First-principles data

La6Pd16In7 (Fm-3m) / DFT-r2SCAN (remark: the magnetic order is undecided) / largest atomic magnetic moment 0.04 μB / μ_0M 0.02 T / absolute DOS spin polarization at E_F 3 %
Fe13Al (P4/mmm) / DFT-r2SCAN / largest atomic magnetic moment 2.83 μB / μ_0M 2.37 T / absolute DOS spin polarization at E_F 56 % / energy gain of the FM state over the most stable alternative spin configuration 5 meV per magnetic atom
GdAl23TiSi5O48 (Pm) / DFT-r2SCAN (remark: the magnetic order is undecided) / largest atomic magnetic moment 6.80 μB / μ_0M 0.11 T / energy gain of the FM state over the most stable alternative spin configuration 0.0 meV per magnetic atom
CoGeTeO6 (P42nm) / r2SCAN+U / largest atomic magnetic moment 2.60 μB / μ_0M 0.00 T / energy gain of the FM state over the most stable alternative spin configuration -5 meV per magnetic atom